Compound, Space group, Case, Theory, Remark, Result
(010)-oriented AlCo3Mn2 surface, Cmmm, -, RPBE, -, ΔE_C (RPBE) 1.153 eV; DFT-RPBE CH3 adsorption energy 0.48 eV; ΔE(*C) − ΔE(*CH3) (GGA-RPBE) 0.68 eV
(11-20)-oriented BiAlCdTe surface, R3m, -, RPBE, -, ΔE_H (RPBE) 0.47 eV
Ge2Sb2S5, P-3m1, -, r2SCAN+rVV10, -, mean atomic volume 22.8 Å^3/atom
Sr2La2O5, Cmcm, -, "the study of doping limits (r2SCAN, against HSE06's band edges)", -, "Fermi-level limit for hole doping, measured upward from the top of the valence band 1.56 eV; n-type pinning energy below the CBM 0.17 eV; lower of the n-type and p-type doping limits 0.17 eV"
AlVMn2, Fm-3m, -, DFT-r2SCAN, -, mean formation energy of a set of vacancies 1.96 eV
Al2FeHf6, P-62m, -, DFT-r2SCAN, -, largest local moment 1.27 Bohr magnetons; magnetic polarization J 0.00 T; magnitude of the spin polarization at the Fermi level 0.00 %; FM stabilisation energy against the most favourable competing order -20 meV per magnetic atom
HgAg2SiTeSe3, Cm, start: r²SCAN, G0W0 from r2SCAN, -, "smallest direct quasiparticle gap from G0W0 on top of r2SCAN 0.91 eV; ΔEg (direct minus fundamental, G0W0 from r²SCAN) 0.04 eV"
(100)-oriented AgZn2O4B surface, P2_1/c, -, DFT-r2SCAN, -, surface formation energy 0.58 J/m^2
ordered Mg0.75Cd0.25S, Cmmm, -, r2SCAN+rVV10, -, formation energy from the elements -1.45 eV atom⁻¹
Al2Mn, P4/mmm, -, DFT-r2SCAN, -, mean formation energy of a set of vacancies 2.10 eV
(112)-oriented CuHfGeAs surface, P4/nmm, -, DFT-r2SCAN, -, surface formation energy 1.23 J/m^2
inverse spinel zinc orthostannate, Imma, -, DFT-HSE06, -, theoretical minimum direct energy gap 2.86 eV; theoretical electronic band gap Eg with SOC included 2.86 eV
(11-21)-oriented Ga3Pd2Sr surface, P6/mmm, -, DFT-r2SCAN, "on (11−21), S next to Ga and Sr, H to Ga and Pd", "EFS(H2S dissociation, adjacent fragments, r²SCAN) -1.11 eV"
CdLaPO, R-3m, -, DFT-HSE06, -, theoretical E_gap 2.09 eV
Ga4CdCu15, P4/mmm, -, DFT-PBEsol, -, mean atomic volume 12.3 Å^3/atom
Al2SiTe, P-3m1, -, DFT-HSE06, -, theoretical E_gap 0.47 eV
AgZr2(PO4)3 (silver zirconium phosphate), R-3c, -, r2SCAN+rVV10, -, mean atomic volume 14.3 Å^3/atom
Sr8As5I, I-4, -, r2SCAN+rVV10, -, density 4.63 g/cm³; ΔE vs. competing phases -10 meV atom⁻¹; cohesion energy 3.77 eV atom⁻¹
YSc3O6, Ia-3, face: (2 1 1), "a learned potential, on slabs that it relaxed and DFT didn't", -, "area-weighted surface energy of the Wulff shape (MLIP-relaxed slabs, no DFT relaxation) 1.23 J/m^2; Wulff area fraction of the main facet family from slabs relaxed with a machine-learning potential but not with DFT 100 %; flatness of the equilibrium crystal shape from slabs relaxed with a machine-learning potential rather than DFT 1; equilibrium crystal shape (ECS) elongation from MLFF-relaxed slabs without DFT relaxation 1; ECS sphericity from MLFF-relaxed slabs without DFT relaxation 0.846; {211} contribution to the surface area of the equilibrium crystal shape (ECS), from slabs optimized with an ML potential rather than DFT 0.00 %"
MgY2Ge2, P4/mbm, -, DFT-PBEsol, -, shear modulus μ 61 GPa; tensile modulus 145 GPa
(0001)-oriented alpha-gallium oxide surface, -, -, DFT-r2SCAN, -, VBM depth below vacuum 7.01 eV
Zn2Sn2Sb3N, C2, -, r2SCAN+rVV10, -, total magnetic moment per atom 0.00 μ_B/atom
OsPa, Cmcm, "neutral missing Os atom, Os-rich limit", DFT-r2SCAN, -, E_form 1.78 eV
Ti5Sb3, P63/mcm, -, DFT-r2SCAN, -, mean formation energy of a set of vacancies 1.02 eV